## hexagonal FeS4Ta [No. 187], ε_biax = +4.5% in the (0001) plane
rev-vdW-DF2 results
a-axis lattice constant: 3.392 Å
cell parameter along the c axis: 11.37 Å
ρ: 5.352 g/cm³
avg. NN distance rNN: 2.410 Å
minimum first-shell distance around Ta: 2.494 Å
distance from tantalum to the furthest atom in its first coordination sphere: 2.494 Å

## tetragonal MgTe4Zn3 [No. 121], under uniaxial strain of +1.6% in the [110] direction
PBEsol results
a-axis lattice constant: 6.215 Å
cell parameter along the c axis: 12.20 Å
ρ: 5.153 g/cm³
avg. NN distance rNN: 2.651 Å
minimum first-shell distance around Te: 2.628 Å
distance from tellurium to the furthest atom in its first coordination sphere: 2.779 Å

## orthorhombic BaO6Ru2Sr [No. 38], ε_biax = -1.5% in the (100) plane
PBE results
a-axis lattice constant: 7.610 Å
b-axis length: 3.233 Å
cell parameter along the c axis: 10.35 Å
ρ: 6.827 g/cm³
avg. NN distance rNN: 2.126 Å
minimum first-shell distance around O: 1.961 Å

## trigonal C8Si7Sn [No. 156], under uniaxial strain of -3% in the [11-20] direction
PBE results
a-axis lattice constant: 3.149 Å
cell parameter along the c axis: 20.79 Å
ρ: 3.901 g/cm³
avg. NN distance rNN: 1.899 Å
minimum first-shell distance around Sn: 2.045 Å
distance from tin to the furthest atom in its first coordination sphere: 2.209 Å

## SrCaTi2O6 [P4/mmm]
PBEsol results
a-axis lattice constant: 3.867 Å
cell parameter along the c axis: 7.730 Å
ρ: 4.590 g/cm³
avg. NN distance rNN: 2.086 Å

## orthorhombic O3Se3TeW [No. 35], external pressure of 1 GPa
LDA results
a-axis lattice constant: 7.683 Å
b-axis length: 9.419 Å
cell parameter along the c axis: 5.408 Å
ρ: 5.061 g/cm³
avg. NN distance rNN: 2.102 Å
minimum first-shell distance around W: 1.720 Å

## orthorhombic HfO6Sr2Ti [No. 25]
PBEsol results
a-axis lattice constant: 4.009 Å
b-axis length: 7.928 Å
cell parameter along the c axis: 4.079 Å
ρ: 6.374 g/cm³
avg. NN distance rNN: 2.078 Å

## monoclinic InLi4O6V [No. 8], ε_biax = +0.5% in the (001) plane
PBEsol results
a-axis lattice constant: 5.621 Å
b-axis length: 9.984 Å
cell parameter along the c axis: 4.938 Å
ρ: 3.470 g/cm³
avg. NN distance rNN: 1.810 Å
minimum first-shell distance around O: 1.698 Å

## monoclinic Fe2MnNi3 [No. 10]
PBEsol results
a-axis lattice constant: 4.318 Å
b-axis length: 2.463 Å
cell parameter along the c axis: 6.081 Å
ρ: 8.801 g/cm³
avg. NN distance rNN: 2.449 Å
β (conventional cell): 90.62 degrees

## tetragonal CaCdHg6S8 [No. 111], external pressure of 8 GPa
PBE results
a-axis lattice constant: 5.778 Å
cell parameter along the c axis: 11.62 Å
ρ: 6.901 g/cm³
avg. NN distance rNN: 2.494 Å
minimum first-shell distance around Ca: 2.603 Å
distance from calcium to the furthest atom in its first coordination sphere: 2.603 Å

## hexagonal C2NbTa [No. 187], ε_biax = -2.4% in the (11-20) plane
PBE results
a-axis lattice constant: 3.013 Å
cell parameter along the c axis: 5.614 Å
ρ: 10.99 g/cm³
avg. NN distance rNN: 2.235 Å
minimum first-shell distance around C: 2.234 Å
distance from carbon to the furthest atom in its first coordination sphere: 2.258 Å

## YZrRh4 [F-43m], at 15 GPa
PBEsol results
a-axis lattice constant: 7.211 Å
ρ: 10.48 g/cm³
avg. NN distance rNN: 2.696 Å
average of the 6 shortest interatomic distances from the Rh site: 2.550 Å

## WMoGe2Si2 [C2/m]
PBEsol results
a-axis lattice constant: 8.623 Å
b-axis length: 3.255 Å
cell parameter along the c axis: 6.510 Å
ρ: 9.434 g/cm³
avg. NN distance rNN: 2.630 Å
β (conventional cell): 112.0 degrees

## orthorhombic Fe4PdPt3 [No. 65], ε_biax = +1% in the (010) plane
PBE results
a-axis lattice constant: 5.501 Å
b-axis length: 10.82 Å
cell parameter along the c axis: 3.803 Å
ρ: 13.43 g/cm³
avg. NN distance rNN: 2.697 Å
minimum first-shell distance around Pd: 2.700 Å

## tetragonal HfO8Ta3 [No. 123]
PBE results
a-axis lattice constant: 3.568 Å
cell parameter along the c axis: 9.989 Å
ρ: 11.09 g/cm³
avg. NN distance rNN: 2.159 Å

## MoTa3O8 [Cm], at 6 GPa
r2SCAN results
a-axis lattice constant: 12.82 Å
b-axis length: 3.880 Å
cell parameter along the c axis: 6.681 Å
ρ: 8.234 g/cm³
avg. NN distance rNN: 1.914 Å

## Hf2PtNiGe2 [P-4m2], +1% biaxial strain in the (001) plane
PBE results
a-axis lattice constant: 4.281 Å
cell parameter along the c axis: 6.020 Å
ρ: 11.38 g/cm³
avg. NN distance rNN: 2.587 Å
minimum first-shell distance around Pt: 2.649 Å
distance from platinum to the furthest atom in its first coordination sphere: 2.667 Å

## Pt2NiCu9 [P4/mmm]
PBEsol results
a-axis lattice constant: 3.648 Å
cell parameter along the c axis: 10.81 Å
ρ: 11.78 g/cm³
avg. NN distance rNN: 2.535 Å

## TaW [Cmmm]
PBE results
a-axis lattice constant: 3.238 Å
b-axis length: 4.612 Å
cell parameter along the c axis: 4.557 Å
ρ: 17.80 g/cm³
avg. NN distance rNN: 2.795 Å

## LaYGa2O6 [R32]
PBE results
a-axis lattice constant: 5.546 Å
cell parameter along the c axis: 13.29 Å
ρ: 6.519 g/cm³
avg. NN distance rNN: 2.061 Å
minimum first-shell distance around Ga: 1.989 Å
distance from gallium to the furthest atom in its first coordination sphere: 2.016 Å

## orthorhombic AuCsO [No. 63]
PBEsol results
a-axis lattice constant: 5.790 Å
b-axis length: 10.56 Å
cell parameter along the c axis: 5.831 Å
ρ: 6.441 g/cm³
avg. NN distance rNN: 2.330 Å
experiment: AuCsO (tetragonal, KAgO type, I-4): density = 7.26 g/cm³ (directly measured density)

## hexagonal Co6Ge6Hf [No. 191]
PBEsol results
a-axis lattice constant: 4.979 Å
cell parameter along the c axis: 7.685 Å
ρ: 9.740 g/cm³
avg. NN distance rNN: 2.424 Å
minimum first-shell distance around Ge: 2.395 Å
distance from germanium to the furthest atom in its first coordination sphere: 2.611 Å

## monoclinic NiO8P2Sr2 [No. 12]
PBE+U results
a-axis lattice constant: 11.66 Å
b-axis length: 5.171 Å
cell parameter along the c axis: 6.644 Å
β (conventional cell): 106.4 degrees

## rhombohedral HfN5Ti2V2 [No. 166], under uniaxial strain of +0.8% in the [0001] direction
r2SCAN results
a-axis lattice constant: 3.021 Å
cell parameter along the c axis: 36.60 Å
ρ: 7.684 g/cm³
avg. NN distance rNN: 2.114 Å
minimum first-shell distance around Hf: 2.180 Å
distance from hafnium to the furthest atom in its first coordination sphere: 2.180 Å